{"formula": "silanol-terminated SiO₂(101) in the α-cristobalite structure, α_OH = 4.9 OH/nm² (single silanols only)", "case": "reaction O-Mo(NtBu)2(NMe2)* → O-MoH(NtBu)2* + MeN=CH2 (β-hydride elimination; following O-H* + Mo(NtBu)2(NMe2)2 → O-Mo(NtBu)2(NMe2)* + HNMe2; the grafted Mo is bonded to one O of the surface), 1.63 nm² cell", "xc": "ωB97M-V//r2SCAN+rVV10", "remark": "not checked against measurements", "reaction energy (to the separated products) [eV]": 2.12, "reaction energy (to the separated products, at the best site found) [eV]": 1.93, "reaction energy (to the adsorbed products, before desorption) [eV]": 1.55, "desorption energy of the gaseous product [eV]": 0.58}